DFT results

PBEsol run on La2PtPd (R-3m) (remark: without LO-TO splitting) finished: top zone-centre optical mode = 139 cm-1